{"formula": "RhCu", "sg": "R-3m, rhombohedral", "case": "at 12 GPa", "xc": "r²SCAN", "density [g cm⁻³]": 11.30, "mean distance to the closest neighbouring atom [Å]": 2.564, "minimum distance from Rh to any other atom [Å]": 2.564}
{"formula": "A7 Sb", "xc": "GGA-PBEsol", "density [g cm⁻³]": 6.800, "mean distance to the closest neighbouring atom [Å]": 2.928, "lattice parameter a [Å]": 4.320, "length of lattice vector c [Å]": 11.04, "Sb-site bond length averaged over the 6 nearest neighbours [Å]": 3.109, "measured": "density = 6.684 g/cm³ (hexagonal, 298 K), a = 4.308 Å (rhombohedral, hexagonal axes)"}
{"formula": "β-MoSi2", "sg": "P6222", "xc": "GGA-PBE", "density [g cm⁻³]": 6.231, "mean distance to the closest neighbouring atom [Å]": 2.567, "lattice parameter a [Å]": 4.611, "length of lattice vector c [Å]": 6.605, "Mo-site bond length averaged over the 10 nearest neighbours [Å]": 2.629, "measured": "density = 6.29 g/cm³ (C40, hexagonal, X-ray), a = 4.642, c = 6.529 Å (hexagonal C40, metastable phase)"}
{"formula": "ScB5N6", "sg": "P-6m2, hexagonal", "xc": "PBE+D3(BJ)", "density [g cm⁻³]": 2.486, "mean distance to the closest neighbouring atom [Å]": 1.584, "lattice parameter a [Å]": 2.743, "length of lattice vector c [Å]": 18.76, "Sc-site bond length averaged over the 3 nearest neighbours [Å]": 1.584}